r2SCAN gives orthorhombic Ti4N (titanium nitride) (Cmmm) a mass density of 4.68 g/cm³, an energy relative to the most stable decomposition products of 32 meV per atom, a crystal binding energy relative to isolated atoms of 5.55 eV atom⁻¹ and a total density of states (TDOS) at E_F of 0.51 per eV per atom.
r2SCAN predicts that monoclinic Ba-Ga-Bi compound BaGaBi2 (C2/m) has a mass density of 7.36 g/cm³, a crystal binding energy relative to isolated atoms of 2.89 eV atom⁻¹ and a total density of states (TDOS) at E_F of 0.473 per eV per atom.
r2SCAN+U gives monoclinic CaLaMnTaO6 (Pc) a mass density of 6.60 g/cm³.
r2SCAN predicts that orthorhombic Sr3Sn2O7 (strontium tin oxide) (Cmcm) has a mass density of 5.97 g/cm³, an energy relative to the most stable decomposition products of 1 meV per atom and a crystal binding energy relative to isolated atoms of 5.22 eV atom⁻¹.
r2SCAN predicts that Ti2SiC MAX phase has a mass density of 4.39 g/cm³, an energy relative to the most stable decomposition products of 34 meV per atom, a crystal binding energy relative to isolated atoms of 6.27 eV atom⁻¹ and a total density of states (TDOS) at E_F of 0.36 per eV per atom.
r2SCAN predicts that orthorhombic Ba4InTaO8 (barium indium tantalum oxide) (Cmmm) has a mass density of 6.97 g/cm³, an energy relative to the most stable decomposition products of -33 meV per atom and a crystal binding energy relative to isolated atoms of 5.89 eV atom⁻¹.
r2SCAN gives K2Mg5Sn3 (I4/mmm) a mass density of 3.20 g/cm³, an energy relative to the most stable decomposition products of -19 meV per atom, a crystal binding energy relative to isolated atoms of 2.28 eV atom⁻¹ and a total density of states (TDOS) at E_F of 0.29 per eV per atom.
r2SCAN+U gives Mn2V3O8 (P31c) a mass density of 4.49 g/cm³ and an energy relative to the most stable decomposition products of 38 meV per atom.
r2SCAN+rVV10 gives monoclinic Zr2SeS5 (Pm) a mass density of 4.05 g/cm³, an energy relative to the most stable decomposition products of 36 meV per atom and a crystal binding energy relative to isolated atoms of 5.13 eV atom⁻¹.
r2SCAN+rVV10 predicts that orthorhombic Y5AsSe4 (Immm) has a mass density of 5.83 g/cm³, an energy relative to the most stable decomposition products of 6 meV per atom, a crystal binding energy relative to isolated atoms of 5.58 eV atom⁻¹ and a total density of states (TDOS) at E_F of 0.45 per eV per atom.
r2SCAN+rVV10 predicts that orthorhombic CdZn2Se3 (cadmium zinc selenide) (Imm2) has a mass density of 5.48 g/cm³, an energy relative to the most stable decomposition products of 7 meV per atom and a crystal binding energy relative to isolated atoms of 2.92 eV atom⁻¹.
r2SCAN gives Ba3Sc2F12 (P4/mbm) a mass density of 4.83 g/cm³, an energy relative to the most stable decomposition products of -47 meV per atom and a crystal binding energy relative to isolated atoms of 5.73 eV atom⁻¹.
vdW-DF3-opt2 gives monoclinic tantalum ditelluride (C2/m) a mass density of 9.22 g/cm³, an energy relative to the most stable decomposition products of -41 meV per atom and a total density of states (TDOS) at E_F of 0.36 per eV per atom. Measurements on it find a density of 9.16 g/cm³ (monoclinic).
r2SCAN predicts that orthorhombic Na-Ag-Ga compound Na3Ag3Ga8 (Immm) has a mass density of 5.88 g/cm³, an energy relative to the most stable decomposition products of 13 meV per atom, a crystal binding energy relative to isolated atoms of 2.61 eV atom⁻¹ and a total density of states (TDOS) at E_F of 0.29 per eV per atom.
r2SCAN predicts that cubic Mg-Hf-Al compound MgHfAl4 (F-43m) has a mass density of 4.90 g/cm³, an energy relative to the most stable decomposition products of 101 meV per atom, a crystal binding energy relative to isolated atoms of 3.94 eV atom⁻¹ and a total density of states (TDOS) at E_F of 0.73 per eV per atom.
r2SCAN predicts that GdRu3B2 (P6/mmm) has a mass density of 10.13 g/cm³, an energy relative to the most stable decomposition products of 7 meV per atom, a crystal binding energy relative to isolated atoms of 6.35 eV atom⁻¹ and a total density of states (TDOS) at E_F of 0.63 per eV per atom.
r2SCAN+rVV10 predicts that monoclinic Bi2(SeO3)2(SeO4) (C2/c) has a mass density of 6.23 g/cm³, an energy relative to the most stable decomposition products of -23 meV per atom and a crystal binding energy relative to isolated atoms of 3.84 eV atom⁻¹.
r2SCAN+rVV10 predicts that orthorhombic Ca3PbSe4 (calcium lead selenide) (Pmmm) has a mass density of 4.99 g/cm³, an energy relative to the most stable decomposition products of 16 meV per atom and a crystal binding energy relative to isolated atoms of 4.47 eV atom⁻¹.
r2SCAN+rVV10 gives triclinic Cs(H2SeO3)(HSeO3) (P1) a mass density of 3.97 g/cm³, an energy relative to the most stable decomposition products of -20 meV per atom and a crystal binding energy relative to isolated atoms of 3.67 eV atom⁻¹.
r2SCAN gives orthorhombic Sr-Cu-Ag compound SrCu4Ag (Cmmm) a mass density of 7.41 g/cm³, an energy relative to the most stable decomposition products of 33 meV per atom, a crystal binding energy relative to isolated atoms of 3.44 eV atom⁻¹ and a total density of states (TDOS) at E_F of 0.41 per eV per atom.
r2SCAN predicts that monoclinic La-Rh compound La7Rh5 (Cm) has a mass density of 7.47 g/cm³, an energy relative to the most stable decomposition products of 58 meV per atom, a crystal binding energy relative to isolated atoms of 5.22 eV atom⁻¹ and a total density of states (TDOS) at E_F of 0.65 per eV per atom.
PBEsol gives Sr2Cu2In (Immm) a mass density of 5.64 g/cm³, an energy relative to the most stable decomposition products of 37 meV per atom and a total density of states (TDOS) at E_F of 0.62 per eV per atom.
r2SCAN gives orthorhombic molybdenum oxytrifluoride (Cmcm) a mass density of 4.39 g/cm³, an energy relative to the most stable decomposition products of -22 meV per atom and a crystal binding energy relative to isolated atoms of 4.81 eV atom⁻¹.
r2SCAN+rVV10 gives orthorhombic Y-Rh-In compound Y2Rh3In5 (Cmc21) a mass density of 8.51 g/cm³, an energy relative to the most stable decomposition products of 34 meV per atom, a crystal binding energy relative to isolated atoms of 4.60 eV atom⁻¹ and a total density of states (TDOS) at E_F of 0.51 per eV per atom.